First-principles data

1. LiCa6Ni3O12 (R32): r²SCAN shear modulus μ 73 GPa, Young's modulus (Y) 185 GPa
2. Al2 Fe1 Rh1 (P4/mmm, No. 123): r²SCAN shear modulus μ 85 GPa, Young's modulus (Y) 216 GPa
3. Zr2Co2Cd (P4/mbm): r²SCAN shear modulus μ 54 GPa, Young's modulus (Y) 141 GPa
4. Ge1 Hf1 Ru2 (Fm-3m, No. 225): r²SCAN shear modulus μ 112 GPa, Young's modulus (Y) 290 GPa
5. Fe1 Ru1 Si1 (P-62m, No. 189): r²SCAN shear modulus μ 80 GPa, Young's modulus (Y) 213 GPa
6. Cr1 Fe1 P1 (P-62m, No. 189): r²SCAN shear modulus μ 133 GPa, Young's modulus (Y) 316 GPa
7. Bi2 Sb2 Se3 (R-3m, No. 166): r2SCAN+D4 shear modulus μ 19 GPa, Young's modulus (Y) 48 GPa
8. SrCdI4 (Cmcm): r²SCAN shear modulus μ 5 GPa, Young's modulus (Y) 12 GPa
9. Al1 Cs1 S10 Sn4 (P-1, No. 2): r2SCAN+rVV10 shear modulus μ 19 GPa, Young's modulus (Y) 48 GPa
10. ilmenite-type CuVO3 (R-3, No. 148): r2SCAN+U+rVV10 shear modulus μ 36.4 GPa, Young's modulus (Y) 101 GPa
11. C2 Mo1 Ta1 (R-3m, No. 166): r²SCAN shear modulus μ 205 GPa, Young's modulus (Y) 512 GPa
12. olivine Mg2SiO4: r²SCAN shear modulus μ 84 GPa, Young's modulus (Y) 208 GPa [observed: shear modulus 81.3 GPa (olivine, 300 K), Young's modulus 201 GPa (orthorhombic, polycrystal, 293 K, isotropic average from single-crystal data)]
13. Ti3OsIr (I4mm): r²SCAN shear modulus μ 115 GPa, Young's modulus (Y) 294 GPa
14. Ga3 Rh1 (Cmcm, No. 63): r²SCAN shear modulus μ 42 GPa, Young's modulus (Y) 112 GPa
15. Mn1 Nb6 Pd1 (Pm-3, No. 200): r²SCAN shear modulus μ 78 GPa, Young's modulus (Y) 203 GPa
16. Al9 Pt3 Sm1 (R32, No. 155): PBEsol shear modulus μ 78 GPa, Young's modulus (Y) 193 GPa
17. MgCO3·5H2O (P1, No. 1): r2SCAN+rVV10 shear modulus μ 16 GPa, Young's modulus (Y) 41 GPa
18. Cu2 La1 Na1 O4 (I4/mmm, No. 139): r2SCAN+U shear modulus μ 70 GPa, Young's modulus (Y) 179 GPa
19. Au1 Hg2 Rh3 Y2 (Pmmm, No. 47): r2SCAN+rVV10 shear modulus μ 50 GPa, Young's modulus (Y) 133 GPa
20. BaMn4F11 (P21): r²SCAN shear modulus μ 18 GPa, Young's modulus (Y) 49 GPa
21. Ag2 Ge1 Te4 Zn1 (I-42m, No. 121): r2SCAN+rVV10 shear modulus μ 15 GPa, Young's modulus (Y) 42 GPa
22. C1 Mn3 Si1 (Cmcm, No. 63): r²SCAN shear modulus μ 91 GPa, Young's modulus (Y) 236 GPa
23. Ga1 Ni5 Ti6 (P-1, No. 2): r²SCAN shear modulus μ 47.8 GPa, Young's modulus (Y) 130 GPa
24. O4 Re1 Ru1 (P21, No. 4): r²SCAN shear modulus μ 108 GPa, Young's modulus (Y) 285 GPa